{"formula": "the reaction Ru(cymene)(chd)* → Ru(cyclo[C(CH(CH3)2)CHCHC(CH2)CHCH])(chd)* + H* on Ru(0001) precovered with 3.8 NH per nm²", "case": "1.59 nm² cell, chd: 1,3-cyclohexadiene, cymene: p-cymene", "xc": "harmonic transition-state theory on optB88-vdW//rev-vdW-DF2", "remark": "the same calculation in rev-vdW-DF2 missed its lab check on clean surfaces' barriers; may be too fast, as any rise to the separated fragments isn't counted", "log10 kf(200 °C) in s⁻¹": 6.8, "log10 kf(300 °C) in s⁻¹": 7.8, "log10 kf(400 °C) in s⁻¹": 8.6}
{"formula": "reaction MoH2(EtCp)2* + O* → MoH2(EtCp)* + cyclo[C(CH2CH3)(O)CHCHCHCH]* on Mo(110)", "xc": "harmonic transition-state theory on rev-vdW-DF2", "remark": "this method missed its lab check on barriers; the saddle is only one stage's, and another may be higher; the barrier may be too low, as DFT didn't follow the whole path; DFT didn't follow the whole path", "log10 of the forward reaction rate per site in s⁻¹ at unit coverages and 200 °C": -8.8, "log10 of the forward reaction rate per site in s⁻¹ at unit coverages and 300 °C": -5.1, "log10 of the forward reaction rate per site in s⁻¹ at unit coverages and 400 °C": -2.5, "log10 of the site-normalized backward rate constant in s⁻¹ at unit coverages, 300 °C": 6.1}